Computed values

Q: What does PBEsol give for Na2CaOF2 [P4/mmm, no. 123] (+1% biaxial strain in the (001) plane) (remark: without LO-TO splitting)?
A: The highest phonon wavenumber at q = 0 (without LO–TO splitting) is 405 cm^-1.